First-principles data

At the DFT-LDA level, Pb2Se3 [R-3c] (+1% biaxial strain in the (0001) plane, other dimensions held) shows a density of states within about 0.2 eV of the Fermi level of 0.910 states/eV per atom. According to DFT (PBEsol), Pt2Mg4YSr [Amm2, orthorhombic] (under uniaxial strain of +1% in the [100] direction) has a density of states within about 0.2 eV of the Fermi level of 0.566 states/eV per atom, an energy relative to the unstrained cell of 0.419 meV/atom and a uniaxial stress, positive in tension of 0.584 GPa. At the MS2 level, Cu7Si2 [P-3m1, trigonal] shows a density of states within about 0.2 eV of the Fermi level of 0.237 states/eV per atom. At the HSE06 hybrid DFT level, Co4IrTa [F-43m, cubic] ((001)-plane biaxial strain: -0.75%) shows a density of states within about 0.2 eV of the Fermi level of 0.365 states/eV per atom, a spin polarisation near the Fermi level of -73.56 % and a largest spin moment on one atom of 2.098 μB.